Computed values

According to r2SCAN, Be2Mn2Al3Rh5Se16 in P2/m has a minimum Grüneisen parameter of zone-center modes above 50 cm⁻¹ of -0.34, a mode Grüneisen parameter of the highest-frequency zone-center phonon of 1.67, a dω/dP of the highest-frequency Γ-point mode of 8.36 cm⁻¹ per GPa, a highest Γ-point phonon frequency without LO–TO splitting of 426 cm^-1, a pressure slope dν/dP of the highest-wavenumber Raman band of 9.13 cm⁻¹ per GPa and a hardening of the highest Raman-active phonon for 1% linear compression of 23.4 cm^-1.
At the r2SCAN+rVV10 level, Ir2AlGe2 in P3m1 shows a minimum Grüneisen parameter of zone-center modes above 50 cm⁻¹ of 1.72, a mode Grüneisen parameter of the highest-frequency zone-center phonon of 2.09, a pressure slope dν/dP of the highest-wavenumber Raman band of 3.44 cm⁻¹ per GPa, a dω/dP of the highest-frequency Γ-point mode of 3.44 cm⁻¹ per GPa, a highest Γ-point phonon frequency without LO–TO splitting of 320 cm^-1 and a bulk modulus from hydrostatic compression of 195 GPa.
At the r2SCAN level, La3Ni3Si7 in Amm2 shows a minimum Grüneisen parameter of zone-center modes above 50 cm⁻¹ of 0.89, a mode Grüneisen parameter of the highest-frequency zone-center phonon of 1.51, a dω/dP of the highest-frequency Γ-point mode of 4.90 cm⁻¹ per GPa, a highest Γ-point phonon frequency without LO–TO splitting of 373 cm^-1, a pressure slope dν/dP of the highest-wavenumber Raman band of 4.90 cm⁻¹ per GPa and a bulk modulus from hydrostatic compression of 115 GPa.
At the r2SCAN level, tetragonal Nb5Ge3 shows a minimum Grüneisen parameter of zone-center modes above 50 cm⁻¹ of 1.18, a mode Grüneisen parameter of the highest-frequency zone-center phonon of 1.68, a dω/dP of the highest-frequency Γ-point mode of 2.87 cm⁻¹ per GPa, a highest Γ-point phonon frequency without LO–TO splitting of 321 cm^-1, a pressure slope dν/dP of the highest-wavenumber Raman band of 2.87 cm⁻¹ per GPa and a bulk modulus from hydrostatic compression of 188 GPa.